We ran DFT-LDA on PbRuSe4 (Cmmm) (remark: doubtful: it includes the strain energy of another functional's geometry) and found that its enthalpy of formation is 0.11 eV/atom.
When Mg$_2$HgS$_3$ (P3m1) is calculated with MACE-MPA-0 (machine-learned potential), the enthalpy of formation is -0.98 eV/atom.
When Pb3Hf2NbO9 (P4/mmm) is calculated with r2SCAN meta-GGA, the enthalpy of formation is -2.61 eV/atom.
We ran PET-OMAD-S (machine-learned potential) on KCdSb (P4/nmm) and found that its enthalpy of formation is -0.40 eV/atom.
We ran revPBE on ordered Sc$_{0.5}$Al$_{0.5}$N (R-3m) and found that its enthalpy of formation is -1.54 eV/atom.
We ran BLYP on CoPd$_3$Si$_8$ (R-3m) (remark: doubtful: it includes the strain energy of another functional's geometry) and found that its enthalpy of formation is -0.03 eV/atom.
When Ca$_2$MgPdCd (Imm2) is calculated with DFT (PBEsol), the enthalpy of formation is -0.42 eV/atom.
When La$_2$PbSnS$_6$ (I4/m) is calculated with DFT (PBE), the enthalpy of formation is -1.05 eV/atom.